With r²SCAN-D4//ωB97X-D3(BJ), we obtain for gaseous SiCl2(NiPr2) (name: dichloro(diisopropylamido)silicon) (remark: not checked against measurements) a vertical ionization energy of 7.43 eV, an adiabatic ionization potential of 6.46 eV, a vertical electron affinity of 0.92 eV, an EA_adiab of 2.10 eV and a VDE (anion) of 2.91 eV.